DFT results

According to MEAM (force field), Fe7Co3 (P3m1) has a Voigt–Reuss–Hill shear modulus of 58.81 GPa, a Young's modulus (Voigt–Reuss–Hill average) of 159.8 GPa, a C11 of 263.2 GPa, a C12 of 158.4 GPa, a C13 of 132.5 GPa and a C33 of 323.0 GPa.
According to PET-OMat-S (machine-learned potential), ordered In0.25Al0.75Sb0.25As0.75 (P3m1) has a Voigt–Reuss–Hill shear modulus of 30.23 GPa, a Young's modulus (Voigt–Reuss–Hill average) of 76.74 GPa, a C11 of 97.68 GPa, a C12 of 37.59 GPa, a C13 of 28.68 GPa and a C33 of 114.2 GPa.
According to PET-OMat-S (machine-learned potential), Fe2Co3PdNi2 (Cmmm) has a Voigt–Reuss–Hill shear modulus of 79.57 GPa, a Young's modulus (Voigt–Reuss–Hill average) of 208.3 GPa, a Hill-averaged Poisson ratio of 0.309, a longitudinal wave velocity of the polycrystalline aggregate of 5.614 km s⁻¹, a polycrystalline shear wave velocity of 2.953 km s⁻¹ and a Debye temperature from elastic constants of 433.6 K.
According to PET-MAD-S 1.6 (machine-learned potential), ordered Mg0.25Cd0.75Se0.25Te0.75 (Amm2) has a Voigt–Reuss–Hill shear modulus of 12.80 GPa, a Young's modulus (Voigt–Reuss–Hill average) of 34.64 GPa, a Hill-averaged Poisson ratio of 0.353, a longitudinal wave velocity of the polycrystalline aggregate of 3.307 km s⁻¹, a polycrystalline shear wave velocity of 1.577 km s⁻¹ and a Debye temperature from elastic constants of 164.3 K.
At the vdW-DF-cx level, TlNa2Bi (Pmmn) shows a Voigt–Reuss–Hill shear modulus of 15.83 GPa, a Young's modulus (Voigt–Reuss–Hill average) of 38.40 GPa, a Hill-averaged Poisson ratio of 0.213, a longitudinal wave velocity of the polycrystalline aggregate of 2.547 km s⁻¹ and a polycrystalline shear wave velocity of 1.539 km s⁻¹.
According to MACE-MPA-0+D3(BJ) (machine-learned potential), ordered TiSi0.5Ge0.5O4 (I-4m2) has a Voigt–Reuss–Hill shear modulus of 62.42 GPa, a Young's modulus (Voigt–Reuss–Hill average) of 170.7 GPa, a C11 of 347.8 GPa, a C12 of 139.6 GPa, a C13 of 143.7 GPa and a C33 of 376.6 GPa.
At the MACE-MPA-0 (machine-learned potential) level, CuTa2Sb3 (P-4m2) shows a Voigt–Reuss–Hill shear modulus of 71.94 GPa, a Young's modulus (Voigt–Reuss–Hill average) of 185.3 GPa, a C11 of 197.9 GPa, a C12 of 121.7 GPa, a C13 of 103.6 GPa and a C33 of 261.3 GPa.
According to MACE-MPA-0 (machine-learned potential), Mg3TaAu4 (P4/mmm) has a Voigt–Reuss–Hill shear modulus of 34.15 GPa, a Young's modulus (Voigt–Reuss–Hill average) of 91.81 GPa, a C11 of 122.3 GPa, a C12 of 80.74 GPa, a C13 of 90.72 GPa and a C33 of 116.4 GPa.
According to GFN1-xTB (tight binding), Ga4NPAs2 (P-4m2) has a Voigt–Reuss–Hill shear modulus of 33.54 GPa, a Young's modulus (Voigt–Reuss–Hill average) of 86.27 GPa, a C11 of 125.9 GPa, a C12 of 34.87 GPa, a C13 of 47.87 GPa and a C33 of 93.65 GPa.
According to PET-OMAD-S (machine-learned potential), MgPb2Sn2Se5 (R3m) has a Voigt–Reuss–Hill shear modulus of 24.42 GPa, a Young's modulus (Voigt–Reuss–Hill average) of 63.27 GPa, a C11 of 78.53 GPa, a C12 of 30.77 GPa, a C13 of 42.70 GPa and a C33 of 75.76 GPa.
At the PET-OMAD-S (machine-learned potential) level, PbZnSnS3 (P3m1) (remark: doubtful: the cell is unstable against strain in DFT) shows a Voigt–Reuss–Hill shear modulus of 17.85 GPa, a Young's modulus (Voigt–Reuss–Hill average) of 48.93 GPa, a C11 of 76.12 GPa, a C12 of 57.71 GPa, a C13 of 49.93 GPa and a C33 of 102.3 GPa.
According to DFT-r2SCAN, Cd3Mg3S2Te4 (P3m1) has a Voigt–Reuss–Hill shear modulus of 14.48 GPa, a Young's modulus (Voigt–Reuss–Hill average) of 39.11 GPa, a C11 of 63.70 GPa, a C12 of 34.93 GPa and a C13 of 30.51 GPa.
According to PET-MAD-S 1.6 (machine-learned potential), HfSiTe (P4/nmm) (keeping the HfSiSe lattice) has a Voigt–Reuss–Hill shear modulus of 77.90 GPa, a Young's modulus (Voigt–Reuss–Hill average) of 197.1 GPa, a C11 of 284.9 GPa, a C12 of 131.0 GPa, a C13 of 124.6 GPa and a C33 of 119.3 GPa.
At the PET-OMat-S (machine-learned potential) level, Ti2Ge3 (C2/m) shows a Voigt–Reuss–Hill shear modulus of 64.35 GPa, a Young's modulus (Voigt–Reuss–Hill average) of 159.0 GPa, a Hill-averaged Poisson ratio of 0.235, a longitudinal wave velocity of the polycrystalline aggregate of 5.418 km s⁻¹, a polycrystalline shear wave velocity of 3.187 km s⁻¹ and a Debye temperature from elastic constants of 413.6 K.
According to MACE-MPA-0 (machine-learned potential), FeRh4In5 (P4/mmm) has a Voigt–Reuss–Hill shear modulus of 42.60 GPa, a Young's modulus (Voigt–Reuss–Hill average) of 115.3 GPa, a C11 of 157.0 GPa, a C12 of 119.9 GPa, a C13 of 118.4 GPa and a C33 of 151.8 GPa.
According to PET-OMat-S (machine-learned potential), Ni3P2 (P-4m2) has a Voigt–Reuss–Hill shear modulus of 32.65 GPa, a Young's modulus (Voigt–Reuss–Hill average) of 92.08 GPa, a C11 of 202.4 GPa, a C12 of 153.4 GPa, a C13 of 140.5 GPa and a C33 of 274.6 GPa.